Calculated properties

SrAuCuSi2 (space group I-4m2), substitutional Ni impurity at the Cu site, substituted fraction x = 1/5 | DFT-PBEsol | density of states N(E) averaged over approximately EF ± 0.4 eV 0.370 states/eV per atom